Simulation summary

At the DFT (r2SCAN) level, Hf2Cu3 in P4/nmm (remark: doubtful: it includes the strain energy of another functional's geometry) shows a formation energy of -0.1 eV/atom. According to vdW-DF-cx, cubic Laves phase TiCo2 (remark: doubtful: it includes the strain energy of another functional's geometry) has a formation energy of -0.4 eV/atom. According to DFT (r2SCAN), Ni2CuSn in Amm2, orthorhombic (remark: doubtful: it includes the strain energy of another functional's geometry) has a formation energy of -0.1 eV/atom. At the DFT-PBEsol level, AuB2 in P6/mmm shows a formation energy of 0.7 eV/atom.